Calculated properties

interstitial F in amorphous In-Ga oxide (In:Ga = 1:2), mean over sites | HSE06 (relaxed in HSE06) (remark: a learned potential made the glass; not checked against measurements; a lower hop is often missed; one hop doesn't show how mobile it is) | lowest single-hop barrier (charge -1, F moves to another place) 1.08 eV
oxygen vacancy in amorphous In–Si–O (In:Si = 14:1), mean value over the sites | DFT (r2SCAN) (remark: a learned potential made the glass; not checked against measurements) | lowest single-hop barrier (charge +2, the vacancy moves) 0.56 eV
an interstitial N2 molecule in amorphous Ga-Zn oxide (Ga:Zn = 1:2), mean over sites beside voids | hybrid DFT (HSE06) (remark: a learned potential made the glass; not checked against measurements; a lower hop is often missed; one hop doesn't show how mobile it is) | lowest single-hop barrier (charge 0, N2 moves to another place) 1.62 eV
O interstitial in amorphous In-Ga-Zn-O (In:Ga:Zn = 3:1:2), mean value over the sites | HSE06 (relaxed in HSE06) (remark: a learned potential made the glass; not checked against measurements; it may sooner change its charge at most sites; a lower hop is often missed) | lowest single-hop barrier (charge 0, the O-O bond passes to another pair of O) 1.39 eV
O at an interstitial site in a-Ga2O3, mean value over the sites | HISS (remark: a learned potential made the glass; not checked against measurements; a lower hop is often missed) | lowest single-hop barrier (charge -2, the spare oxide ion moves on) 1.09 eV
F on O's site in amorphous In-Ga-Zn oxide (In:Ga:Zn = 1:3:6), mean over sites | DD-PBE0 (remark: a learned potential made the glass; not checked against measurements; a lower hop is often missed; one hop doesn't show how mobile it is) | lowest single-hop barrier (charge +1, F moves to another place) 1.39 eV
oxygen vacancy in amorphous In–Nb–O (In:Nb = 5:1), mean value over the sites | HSE06 (relaxed in HSE06) (remark: a learned potential made the glass; not checked against measurements) | lowest single-hop barrier (charge +2, the vacancy moves) 0.55 eV
oxygen vacancy (V_O) in amorphous indium gallium magnesium oxide with In:Ga:Mg = 1:1:1, mean value over the sites | HSE06 (relaxed in HSE06) (remark: a learned potential made the glass; not checked against measurements) | lowest single-hop barrier (charge +2, the vacancy moves) 0.63 eV
interstitial O in amorphous InGaZnO4 of low density (5.53 g/cm³), mean over sites | HISS (remark: a learned potential made the glass; not checked against measurements; it may sooner change its charge at some sites; a lower hop is often missed) | lowest single-hop barrier (charge -2, the spare oxide ion moves on) 1.06 eV
H_i in a-InGaSnZnO (In:Ga:Sn:Zn = 2:1:1:2), mean value over the sites | HISS (remark: a learned potential made the glass; not checked against measurements) | lowest single-hop barrier (charge +1, the proton moves to another O) 0.83 eV